Calculated properties

compound & space group & method & average Ga-site bond length (4 nearest neighbors) [Å] \\
\hline
Ga4P3As & Pm & r2SCAN & 2.383 \\
Ga4As3Sb & Cm & PBEsol & 2.504 \\
MgGaTe2I & P2/m & PBEsol & 2.716 \\
GaNbP2I2 & P2/m & PBE+D3(BJ) & 2.413 \\
Ga4P2AsSb & Cm & PBE & 2.491 \\
InGa5N6 & Cm & r2SCAN & 1.965 \\
Ga3PAsSb & Cm & PBE & 2.527 \\
Ga6Se5S & Cm & PBE+D3(BJ) & 2.460 \\
Ga2AlBN4 & Pm & r2SCAN & 1.934 \\
In3GaSb2Bi2 & Cm & PBEsol & 2.715 \\
GaAl3N4 & Cm & PBEsol & 1.940 \\
GaTaN2O & C2/m & PBEsol & 1.995 \\